| compound | case | functional | remark | result |
|---|---|---|---|---|
| amorphous In-Zn oxide (In:Zn = 1:2) | nearest metal to an H on metal at interstitial H (charge -1) | r2SCAN ΔSCF | not checked against measurements; a learned potential made the glass; most sites probably have a lower form | In 3d XPS BE shift variability between sites where the probed atom is In (1 SD, n = 4) 0.19 eV |
| amorphous InGaZnO4 (cooled at 270 K/ps) | metal atom (of those within 4 Å) whose 1s level changes most at interstitial H (charge +1) | HSE06 ΔSCF on r2SCAN geometries | not checked against measurements; a learned potential made the glass; most sites include a lasting rearrangement of the glass | In 3d XPS BE shift variability between sites where the probed atom is In (1 SD, n = 9) 0.27 eV |
| amorphous In-Ga-Zn-O (In:Ga:Zn = 4:2:3) | metal with a share of the trapped electrons at interstitial H (charge -1; with two electrons trapped on metals) | LAK ΔSCF on r2SCAN geometries | not checked against measurements; a learned potential made the glass; most sites may ionize in a larger cell; some sites include a lasting rearrangement of the glass; most sites are probably less stable than at charge +1 | In 3d XPS BE shift variability between sites where the probed atom is In (1 SD, n = 30) 0.29 eV |
| amorphous In-Ga-Zn oxide (In:Ga:Zn = 2:1:3) | nearest metal to an H on metal at an O vacancy holding two H (charge +2) | LAK ΔSCF on r2SCAN geometries | not checked against measurements; a learned potential made the glass; some sites include a lasting rearrangement of the glass | In 3d XPS BE shift variability between sites where the probed atom is In (1 SD, n = 4) 0.14 eV |
| amorphous In-Ga-Zn-O (In:Ga:Zn = 5:1:3) | metal atom (of those within 4 Å) whose 1s level changes most at an O vacancy (charge +2) | LAK ΔSCF on r2SCAN geometries | not checked against measurements; a learned potential made the glass; some sites aren't minima in HSE06; some sites include a lasting rearrangement of the glass | In 3d XPS BE shift variability between sites where the probed atom is In (1 SD, n = 13) 0.30 eV |